Q: What does r²SCAN+rVV10 give for the Si(111) surface, reconstructed (2×2) with adatoms and rest atoms and initially bare, after adsorbing 5.9 HCl per square nanometre (1.53 nm² cell) (remark: a rebuilt layer, which a real surface needn't reach; from a provisional projection)?
A: The H-Si ICOHP (avg.), added H attached to 1 Si is -6.06 eV and the ICOBI_avg (H–Si) for added H with 1 H–Si bonds is 0.94.